Calculated properties

compound  space group  system  expt.  functional  remark  result
L12 YIn₃(111) surface  -  7.9 Å film  -  rVV10  doubtful  density of states within about 0.2 eV of the Fermi level 0.650 states/eV per atom
In  I4/mmm  (110) surface, 14.6 Å film  -  GGA-PBE  -  density of states within about 0.2 eV of the Fermi level 0.441 states/eV per atom
FeCoNi  I4mm  -  FeCoNi (fcc, Fm-3m): shear modulus 62.1 GPa, Young's modulus 162.3 GPa (tensile test)  GGA-PBEsol  -  density of states within about 0.2 eV of the Fermi level 1.133 states/eV per atom; mean Fermi velocity 2.626 10⁵ m/s; spin polarisation near the Fermi level -66.39 %; shear modulus (Hill average) 80.17 GPa; Young's modulus (Hill average) 213.4 GPa; elastic constant C11 355.0 GPa
AlCu  -  slab model of the (11-20) surface, about 10 Å thick, with Sn for the outermost Al  -  r2SCAN+D3(BJ)  -  density of states within about 0.2 eV of the Fermi level 0.201 states/eV per atom
SrCu₂Ga(11-20) surface  R-3m  6.4 Å film  -  GGA-PBEsol  -  density of states within about 0.2 eV of the Fermi level 0.628 states/eV per atom
Pt₂Pd₄GeSi₂(110) surface  Amm2  6.9 Å film  -  GGA-PBE  -  density of states within about 0.2 eV of the Fermi level 0.327 states/eV per atom
BiSb₃Te₆  Cm  -  -  PBE+D3(BJ)  doubtful  density of states within about 0.2 eV of the Fermi level 0.053 states/eV per atom
WC-type tantalum arsenide  -  -  -  MS2  -  density of states within about 0.2 eV of the Fermi level 0.143 states/eV per atom
Be₂YTaSi₂(11-20) surface  P-3m1  3.7 Å film  -  GGA-PBEsol  -  density of states within about 0.2 eV of the Fermi level 0.809 states/eV per atom
Hf4NiP  P4/mcc  (101) surface, 6.0 Å film  -  GGA-PBEsol  -  density of states within about 0.2 eV of the Fermi level 1.020 states/eV per atom
LiAuAsCl  Pmmn  -  -  r2SCAN+SOC  doubtful: the k-mesh, or the interpolation on it, may be too coarse  density of states within about 0.2 eV of the Fermi level 0.132 states/eV per atom
ZrTi₂FeNi₂(010) surface  P2₁/m  8.2 Å film  -  GGA-PBE  doubtful  density of states within about 0.2 eV of the Fermi level 0.804 states/eV per atom
bcc tantalum  -  -  -  DFT-LDA  -  density of states within about 0.2 eV of the Fermi level 1.371 states/eV per atom; mean Fermi velocity 5.903 10⁵ m/s
TiSiGe  Fdd2  -  -  r2SCAN meta-GGA  -  density of states within about 0.2 eV of the Fermi level 0.332 states/eV per atom
TiMo₂(010) surface  P2₁/m  11.0 Å film  -  GGA-PBEsol  -  density of states within about 0.2 eV of the Fermi level 1.015 states/eV per atom
ScAu₂In  -  slab model of the (110) surface, about 7 Å thick, with Ag for the outermost Au  -  GGA-PBEsol  doubtful  density of states within about 0.2 eV of the Fermi level 0.667 states/eV per atom